Calculated properties

solid Pb(C14H23)2 (C14H23 has SMILES CC(C)c1cc(C(C)C)c(C(C)C)[cH-]1), molecular solid, space group: P-1, formula units per primitive cell: 1
functional: r2SCAN+rVV10//rev-vdW-DF2
remark: the same calculation in rev-vdW-DF2 missed its lab check on differences between like compounds
energy of sublimation in the static-lattice approximation: 158.2 kJ mol⁻¹
molar sublimation enthalpy Δ_subH_m(298 K): 154.8 kJ mol⁻¹

solid Gd(thd)3(C7H10N2) (C7H10N2 has SMILES CN(C)c1ccncc1), molecular crystal, s.g. P21, 2 f.u. per primitive cell, hypothetical, terbium-analogue packing
functional: r2SCAN+rVV10//rev-vdW-DF2
remark: the same calculation in rev-vdW-DF2 missed its lab check on differences between like compounds
energy of sublimation in the static-lattice approximation: 223.4 kJ mol⁻¹
estimated sublimation enthalpy ΔH_sub at 298 K (static ΔE_sub − 2RT): 218.5 kJ mol⁻¹

solid La(C9H19N2)(C5Me5)2 (C9H19N2 has SMILES CCC(=NC(C)C)[N-]C(C)C), molecular crystal, space group P21/c, Z = 4 in the primitive cell, hypothetical structure based on the Y analogue
functional: r2SCAN+rVV10//rev-vdW-DF2
remark: the same calculation in rev-vdW-DF2 missed its lab check on differences between like compounds
energy of sublimation in the static-lattice approximation: 155.8 kJ mol⁻¹
estimated sublimation enthalpy ΔH_sub at 298 K (static ΔE_sub − 2RT): 150.8 kJ mol⁻¹

solid Cr(C10H9)2 (C10H9 has SMILES Cc1ccc2cccc[c-]12), molecular crystal, sp. gr. P21/c, Z(primitive) = 4
functional: r2SCAN-D4//rev-vdW-DF2
remark: the same calculation in rev-vdW-DF2 missed its lab check on differences between like compounds
energy of sublimation in the static-lattice approximation: 114.5 kJ mol⁻¹
estimated sublimation enthalpy ΔH_sub at 298 K (static ΔE_sub − 2RT): 109.6 kJ mol⁻¹
D4 dispersion contribution to the static sublimation energy: 75.8 kJ mol⁻¹

solid Zr(C20H29)(C7H7) (C20H29 has SMILES c1c(C2CCCC2)c[c-](C2CCCC2)c1C1CCCC1, C7H7 has SMILES C1=CC=C[CH-]C=C1), molecular crystal, space group Pna21, 8 formula units per primitive cell, an ordered model of a disordered crystal
functional: r2SCAN+rVV10//rev-vdW-DF2
remark: the same calculation in rev-vdW-DF2 missed its lab check on differences between like compounds
energy of sublimation in the static-lattice approximation: 174.8 kJ mol⁻¹
estimated sublimation enthalpy ΔH_sub at 298 K (static ΔE_sub − 2RT): 169.8 kJ mol⁻¹

volatilization of 2 formula units of crystalline CdI2 as one Cd2I4 molecule, layered crystal, P3m1, 13 formula units in the primitive cell
functional: PBE0-D4//rev-vdW-DF2
remark: the same calculation in rev-vdW-DF2 missed its lab check on differences between like compounds
energy of sublimation in the static-lattice approximation: 236.9 kJ mol⁻¹
estimated sublimation enthalpy ΔH_sub at 298 K (static ΔE_sub − 2RT): 232.0 kJ mol⁻¹

solid C2F6Te2 (SMILES FC(F)(F)[Te][Te]C(F)(F)F), molecular crystal, sp. gr. P21/c, Z(primitive) = 4
functional: r2SCAN+rVV10//rev-vdW-DF2
remark: the same calculation in rev-vdW-DF2 missed its lab check on differences between like compounds
energy of sublimation in the static-lattice approximation: 76.6 kJ mol⁻¹
molar sublimation enthalpy Δ_subH_m(298 K): 72.1 kJ mol⁻¹

solid Pb(C9H16NS2)2 (C9H16NS2 has SMILES CCN(C(=S)[S-])C1CCCCC1), molecular crystal, sp. gr. P-1, Z(primitive) = 2
functional: PBE0-D4//rev-vdW-DF2
remark: the same calculation in rev-vdW-DF2 missed its lab check on differences between like compounds
energy of sublimation in the static-lattice approximation: 181.9 kJ mol⁻¹
molar sublimation enthalpy Δ_subH_m(298 K): 179.6 kJ mol⁻¹
D4 dispersion contribution to the static sublimation energy: 184.2 kJ mol⁻¹

solid Fe(C11H23ClGeN2)(CO)4 (C11H23ClGeN2 has SMILES CC(C)[N]1C(C(C)(C)C)=[N+](C(C)C)[Ge-]1[Cl]), crystal type: molecular, space group: Pbca, formula units per cell: 8
functional: r2SCAN-D4//rev-vdW-DF2
remark: the same calculation in rev-vdW-DF2 missed its lab check on differences between like compounds
energy of sublimation in the static-lattice approximation: 115.5 kJ mol⁻¹
estimated sublimation enthalpy ΔH_sub at 298 K (static ΔE_sub − 2RT): 110.5 kJ mol⁻¹
D4 dispersion contribution to the static sublimation energy: 71.4 kJ mol⁻¹

solid Al(C14H23N2O2)(Me)2 (C14H23N2O2 has SMILES CC(C1=NC(C(C)C)CO1)=C1[N-]C(C(C)C)CO1), molecular P212121 phase with a 8-formula-unit primitive cell
functional: rev-vdW-DF2
remark: this method missed its lab check on differences between like compounds; this functional's sublimation energies depend on the pseudopotentials
energy of sublimation in the static-lattice approximation: 121.0 kJ mol⁻¹
estimated sublimation enthalpy ΔH_sub at 298 K (static ΔE_sub − 2RT): 116.1 kJ mol⁻¹
negative of the intermolecular contribution to the lattice energy (−U_inter): 125.0 kJ mol⁻¹
ΔE_relax (isolated molecule, crystal geometry → optimized geometry): -3.9 kJ mol⁻¹

sublimation 1/2 Os2(C5H4Me)2(CO)4(s) → OsC8H7O2(g), molecular crystal, space group P21/c, Z = 2 in the primitive cell, hypothetical structure based on the Ru analogue
functional: rev-vdW-DF2
remark: this method missed its lab check on differences between like compounds; this functional's sublimation energies depend on the pseudopotentials
energy of sublimation in the static-lattice approximation: 211.5 kJ mol⁻¹
molar sublimation enthalpy Δ_subH_m(298 K): 206.2 kJ mol⁻¹

solid Sr(C13H22N)2 (C13H22N has SMILES Cc1c(C)c(CCN(C)C)[c-](C)c1C), molecular crystal, space group R-3c, Z = 6 in the primitive cell, hypothetical structure based on the Ba analogue
functional: r2SCAN+rVV10//rev-vdW-DF2
remark: the same calculation in rev-vdW-DF2 missed its lab check on differences between like compounds
energy of sublimation in the static-lattice approximation: 166.4 kJ mol⁻¹
estimated sublimation enthalpy ΔH_sub at 298 K (static ΔE_sub − 2RT): 161.4 kJ mol⁻¹

solid W(C8H10O2)(CO)3 (C8H10O2 has SMILES COc1cccc(OC)c1), molecular crystal, space group Pnma, 8 formula units per primitive cell, hypothetical packing copied from the Cr analogue
functional: rev-vdW-DF2
remark: this method missed its lab check on differences between like compounds; this functional's sublimation energies depend on the pseudopotentials
energy of sublimation in the static-lattice approximation: 132.8 kJ mol⁻¹
estimated sublimation enthalpy ΔH_sub at 298 K (static ΔE_sub − 2RT): 127.9 kJ mol⁻¹
negative of the intermolecular contribution to the lattice energy (−U_inter): 137.5 kJ mol⁻¹
ΔE_relax (isolated molecule, crystal geometry → optimized geometry): -4.6 kJ mol⁻¹

sublimation 1/2 Nb2(OiPr)8(OMe)2(s) → NbC13H31O5(g), molecular solid of P-1 symmetry, primitive cell containing 1 formula unit, packing assumed from the corresponding tantalum compound
functional: r2SCAN-D4//rev-vdW-DF2
remark: the same calculation in rev-vdW-DF2 missed its lab check on differences between like compounds
energy of sublimation in the static-lattice approximation: 131.3 kJ mol⁻¹
molar sublimation enthalpy Δ_subH_m(298 K): 127.4 kJ mol⁻¹